* vapor-phase reaction of the acetylacetonate complex Cu(acac) with H2 yielding CuH2(acac), acac: acetylacetonate: ωB97X-D3(BJ) first reactant's Hirshfeld charge on copper 0.41 e, interatomic distance of the second reactant's H–H bond involved in the reaction 0.76 Å, Mayer bond order of the reacting H–H bond in the second reactant 1.00
* gas-phase oxidative addition CuCp + NH3 → CuH(NH2)Cp: ωB97X-D3(BJ) first reactant's Hirshfeld charge on copper 0.42 e, second reactant's reacting N–H bond length 1.01 Å, second-reactant Mayer bond order for the N–H bond that undergoes reaction 1.00, q_Hirshfeld(N) in reactant 2 -0.33 e
* the gas-phase oxidative addition Cu(hfac) + Si2H6 → Cu(SiH3)2(hfac), hfac: hexafluoroacetylacetonate: ωB97X-D3(BJ) first reactant's Hirshfeld charge on copper 0.47 e, interatomic distance of the second reactant's Si–Si bond involved in the reaction 2.33 Å, Mayer bond order of the reacting Si–Si bond in the second reactant 0.95, Hirshfeld atomic charge of Si at the reaction center in reactant 2 0.2 e